First-principles data

## AlIn3NP3 [Cm]
r2SCAN results
mean In NN distance: 2.341 Å
mean Al NN distance: 1.876 Å